First-principles data

According to rev-vdW-DF2//r2SCAN+rVV10, MoO2Cl2 adsorbed on a full inhibitor layer of acetic acid (bound by AcOH → C2H3O2* + ½ H2; 6.7 per nm²), less one molecule per cell, on clean copper (111) surface (surface cell area 1.48 nm²) (remark: not checked against measurements; a small barrier may precede the bound state; the inhibitors move aside, over an unknown barrier) has an adsorption energy for molecular (undissociated) adsorption, negative if favourable of -0.93 eV. According to HSE06-D3(BJ)//r2SCAN+rVV10, tetrakis(dimethylamido)zirconium adsorbed on a full inhibitor layer of aniline (bound by aniline + OH* → C6H6N* + H2O; 2.3 per nm²), less one molecule per cell, on hydroxylated monoclinic ZrO2(-111), with 4.5 bridging OH per nm² (1.33 nm² cell) (remark: not checked against measurements) has an adsorption energy for molecular (undissociated) adsorption, negative if favourable of -2.31 eV. At the rev-vdW-DF2//r2SCAN+rVV10 level, triisobutylaluminium adsorbed on a full inhibitor layer of (dimethylamino)trimethylsilane (bound by SiMe3(NMe2) → SiC5H14N* + ½ H2; 2.0 per nm²), less one molecule per cell, on bare W(110) (1.48 nm² cell) (remark: not checked against measurements) shows an adsorption energy for molecular (undissociated) adsorption, negative if favourable of -1.67 eV. At the optB88-vdW//r2SCAN+rVV10 level, bis(ethylcyclopentadienyl)ruthenium adsorbed on a full inhibitor layer of phenylphosphonic acid (bound by PhPO3H2 → PC6H6O3* + ½ H2; 1.9 per nm²), less one molecule per cell, on clean ruthenium (0001) surface (surface cell area 1.57 nm²) (remark: not checked against measurements) shows an adsorption energy for molecular (undissociated) adsorption, negative if favourable of -1.30 eV. According to optB88-vdW//r2SCAN+rVV10, MoO2Cl2 adsorbed on a full inhibitor layer of phenol (bound by phenol + OH* → C6H5O* + H2O; 4.1 per nm²) on amorphous SiO2 with 4.1 OH per nm² (1.45 nm² cell) (remark: not checked against measurements; one patch of a glass that a learned potential made; the slab has a lower form) has an adsorption energy for molecular (undissociated) adsorption, negative if favourable of -0.61 eV. According to r2SCAN+rVV10, tricarbonyl(cycloheptatriene)molybdenum adsorbed on a full inhibitor layer of aniline (bound by aniline → C6H6N* + ½ H2; 4.5 per nm²), less one molecule per cell, on clean (100)-oriented TiN surface (surface cell area 1.78 nm²) (remark: not checked against measurements; its electronic state is in doubt) has an adsorption energy for molecular (undissociated) adsorption, negative if favourable of -0.84 eV. According to ωB97M-V//r2SCAN+rVV10, tricarbonyl(trimethylenemethane)ruthenium adsorbed on a full inhibitor layer of butylphosphonic acid (bound by BuPO3H2 + OH* → PC4H10O3* + H2O; 4.7 per nm²) on amorphous Ta2O5 with 4.7 OH per nm² (1.27 nm² cell) (remark: not checked against measurements; one patch of a glass that a learned potential made; the slab has a lower form) has an adsorption energy for molecular (undissociated) adsorption, negative if favourable of -0.63 eV. At the optB88-vdW//r2SCAN+rVV10 level, tetrakis(dimethylamido)hafnium adsorbed on Si<sub>0.5</sub>Ge<sub>0.5</sub>(100):OH,H with OH on Si and H on Ge in each dimer, alternating sides along the row (surface cell area 1.22 nm²) (remark: not checked against measurements; one random arrangement of the alloy) shows an adsorption energy for molecular (undissociated) adsorption, negative if favourable of -1.18 eV.